First-principles data

We ran r2SCAN on one added water molecule (whole or as two hydroxyls) in amorphous In-Zn oxide (In:Zn = 1:1) (charge 0, as two hydroxyls, with O bonded to Zn at 1.99 Å, Zn at 2.10 Å, In at 2.30 Å, and O bonded to In at 2.15 Å, In at 2.23 Å) (remark: a learned potential made the glass) and found that its highest harmonic wavenumber of the defect's atoms, with the host held is 3656 cm-1 and its mean Bader charge of that O is -1.27 e.
When adsorbed Ru(CH$_2$C(CH)CH$_2$)(CO)$_3$ on the (10$\bar{1}$5) surface of ruthenium is calculated with rev-vdW-DF2 (remark: some starts fell apart, so it may be short-lived), the shortest bond from adsorbate Ru to surface Ru is 2.75 Å, the shortest bond from adsorbate C to surface Ru is 1.98 Å, the shortest bond from adsorbate O to surface Ru is 2.31 Å, the longest Ru-C bond length within the adsorbate is 2.12 Å, the longest C-C bond length within the adsorbate is 1.47 Å and the longest C-O bond length within the adsorbate is 1.23 Å.
When a freestanding (100) thin film (t = 1.79 nm) of aluminium in Fm$\bar{3}$m, cubic (9 ML thick) is calculated with PBEsol on rescaled r²SCAN geometries, the density of states at the Fermi level is 0.419 states/(eV atom).
We ran transition-state theory on ωB97M-V//r²SCAN+rVV10 on the reaction O-H* + HfCl4 → O-HfCl3* + HCl at a full inhibitor layer of aniline (bound by aniline + OH* → C6H6N* + H2O; 2.3 per nm²), less one molecule per cell, on hydroxylated monoclinic ZrO2(-111), with 4.5 bridging OH per nm² (1.33 nm² cell, gas at 10 Pa) (remark: not checked against measurements; from a constrained structure, not a true saddle; the true top may be higher; with estimated vibrations) and found that its Arrhenius activation energy of the reaction from the adsorbed state (250 °C) is 1.10 eV, its log10 of the rate constant of the reaction from the adsorbed state in s⁻¹ (250 °C) is 2.5 and its log10 of the reaction probability per collision (250 °C) is 0.0.
We ran transition-state theory on HSE06-D3(BJ)//r²SCAN+rVV10 on the reaction O-H* + Ru(C6H6)(chd) → O-Ru(chd)(C6H6·H)* (Ru(C6H6)(chd) = (benzene)(1,3-cyclohexadiene)ruthenium) on methylated amorphous SiO$_2$ with 2.8 Si-CH$_3$/nm² and 1.4 OH/nm² (model of SiOCH) (in-plane cell area 1.45 nm², pressure of the gas 10 Pa) (remark: r2SCAN+rVV10 missed its lab check on sticking probabilities; a higher saddle may lie on the way; a lower path may exist; one patch of a glass that a learned potential made; the slab may have a lower form; with estimated vibrations) and found that its log10 of the rate constant of the reaction from the adsorbed state in s⁻¹ (250 °C) is -4.4.
We ran r²SCAN on r²SCAN+rVV10 geometries on a surface Si atom (bonded to 4 Ni and Si, and to I of the adsorbate; 0.1 Å above the adsorbate-free surface's top heavy atom) beside reacted SiH2I2 (split into SiH2 (on Ni and Si), I (on Ni) and I (on Si)) on bare NiSi(010), in the setting Pnma, whose b is the shortest axis (coverage 0.89 per nm²) (remark: the thin slab distorts; the surface is metastable, as it has a lower form; other products may be lower) and found that its Bader charge of Si (ground state) is 0.64 e and its Bader charge of Si (with the core hole, counting its charge) is -0.24 e.
When Cl substituting for Si at the Σ11 (113)[1-10] symmetric tilt grain boundary in fluorite CoSi2 (1.07 solute atoms per nm²) is calculated with PBEsol (remark: not checked against measurements), the segregation energy from the same sort of site in bulk CoSi2 (negative if bound) (most stable site) is -0.91 eV.
We ran r2SCAN on Y$_3$GaC in Pm$\bar{3}$m, cubic (after r2SCAN structural relaxation) (remark: its Fermi surface is small, so slight doping could change this greatly) and found that its product ρλ of resistivity and mean free path (constant mean free path) is 297 ×10⁻¹⁶ Ω m².